Crystal & Space group & Case & Method & Remark & Result & experimental value \\
\hline
hexagonal TaMoS$_4$ & No. 187 & -1% uniaxial strain along [0001] & DFT (LDA) & - & DOS within ~0.2 eV of E$_F$ 0.410 states/eV per atom; strain energy E$_s$ 0.469 meV/atom; longitudinal stress in uniaxial tension (+) or compression (−) -0.894 GPa & - \\
InB3P4 & Cm & - & WC & - & DOS within ~0.2 eV of E$_F$ 0.199 states/eV per atom & - \\
trigonal Pb$_2$Ti$_6$O & No. 164 & - & DFT-PBEsol & - & DOS within ~0.2 eV of E$_F$ 0.997 states/eV per atom & - \\
cubic AlRe & No. 221 & - & PBEsol+SOC & - & DOS within ~0.2 eV of E$_F$ 1.020 states/eV per atom & - \\
tetragonal AgSb$_2$PSe$_2$ & No. 119 & on the lattice of AgIn2PSe2 & PBEsol+D3(BJ) & - & DOS within ~0.2 eV of E$_F$ 0.447 states/eV per atom & - \\
CaIrO3-type Fe$_2$O$_3$ & - & -2.4% biaxial strain in the (010) plane & DFT-PBEsol & - & DOS within ~0.2 eV of E$_F$ 0.793 states/eV per atom; spin polarization near the Fermi level -76.47 %; maximum local spin moment 3.685 Bohr magnetons & unstrained Fe2O3 (α, corundum, R-3c): ordered moment = 5 μB (for Fe) \\
Zr5Fe & C2/m & - & SG4 & - & DOS within ~0.2 eV of E$_F$ 1.165 states/eV per atom & - \\
hexagonal SnGaPt$_2$Mg$_4$ & No. 187 & +1% uniaxial strain along [1-100] & r2SCAN-L & - & DOS within ~0.2 eV of E$_F$ 0.179 states/eV per atom & - \\
hexagonal GaZnAg$_6$ & No. 187 & at 6 GPa & r2SCAN+D3(BJ) & doubtful: the k-mesh, or the interpolation on it, may be too coarse & DOS within ~0.2 eV of E$_F$ 0.269 states/eV per atom & - \\
cubic SnAg$_3$ & No. 225 & - & optB88-vdW & - & DOS within ~0.2 eV of E$_F$ 0.221 states/eV per atom; average v$_F$ 11.62 10⁵ m/s & - \\
tetragonal ZnAgGd$_2$ & No. 123 & - & DFT-PBEsol & - & DOS within ~0.2 eV of E$_F$ 0.880 states/eV per atom; average v$_F$ 2.773 10⁵ m/s; spin polarization near the Fermi level 4.10 %; maximum local spin moment 7.129 Bohr magnetons & - \\
cubic CdO & No. 225 & +1% biaxial strain in the (001) plane & DFT (r2SCAN) & - & DOS within ~0.2 eV of E$_F$ 0.052 states/eV per atom; strain energy E$_s$ 1.611 meV/atom; average in-plane stress (tensile positive) 2.080 GPa & - \\
rhombohedral BC$_2$V$_6$ & No. 148 & +1% biaxial strain in the (0001) plane & DFT (r2SCAN) & - & DOS within ~0.2 eV of E$_F$ 0.743 states/eV per atom; strain energy E$_s$ 3.522 meV/atom; average in-plane stress (tensile positive) 5.088 GPa & - \\
tetragonal Cu$_3$AgMo$_2$Nb$_2$ & No. 99 & +1.6% biaxial strain in the (001) plane & TM & - & DOS within ~0.2 eV of E$_F$ 0.774 states/eV per atom & - \\
NbRuCoIr & F-43m & - & DFT-PBEsol & - & DOS within ~0.2 eV of E$_F$ 1.933 states/eV per atom; average v$_F$ 1.966 10⁵ m/s; spin polarization near the Fermi level -26.32 %; maximum local spin moment 0.862 Bohr magnetons & - \\
trigonal SnTaHfTe$_6$ & No. 156 & +2% uniaxial strain along [11-20] & MVS & - & DOS within ~0.2 eV of E$_F$ 0.312 states/eV per atom & - \\
tetragonal LuMg$_4$La$_3$ & No. 123 & +0.75% biaxial strain in the (001) plane & rev-vdW-DF2 & - & DOS within ~0.2 eV of E$_F$ 1.054 states/eV per atom & - \\
hexagonal Pd$_2$Si & - & -3% biaxial strain in the (11-20) plane, other dimensions held & HISS & - & DOS within ~0.2 eV of E$_F$ 0.144 states/eV per atom; strain energy E$_s$ 36.96 meV/atom; average in-plane stress (tensile positive) -15.50 GPa & - \\
cubic Al$_2$Ca$_6$O & No. 225 & on the lattice of Ca6In2O & r2SCAN+D3(BJ)-ATM & - & DOS within ~0.2 eV of E$_F$ 1.010 states/eV per atom & - \\
cubic Nb$_2$Ta & No. 227 & - & DFT (r2SCAN) & - & DOS within ~0.2 eV of E$_F$ 0.705 states/eV per atom & - \\
orthorhombic Pt$_3$Ti$_2$ & No. 63 & +0.8% uniaxial strain along [001] & TASK & - & DOS within ~0.2 eV of E$_F$ 0.536 states/eV per atom & - \\
monoclinic Pd$_2$NbZrSi$_4$ & No. 6 & - & DFT-PBEsol & - & DOS within ~0.2 eV of E$_F$ 0.395 states/eV per atom & - \\
ScHfIrCo & F-43m & +2% biaxial strain in the (110) plane & DFT (LDA) & - & DOS within ~0.2 eV of E$_F$ 0.755 states/eV per atom; average v$_F$ 3.793 10⁵ m/s; spin polarization near the Fermi level -5.93 %; maximum local spin moment 0.346 Bohr magnetons; strain energy E$_s$ 8.870 meV/atom; average in-plane stress (tensile positive) 4.560 GPa & - \\
h-GaTe & - & at 4 GPa & DFT (LDA) & - & DOS within ~0.2 eV of E$_F$ 0.030 states/eV per atom & - \\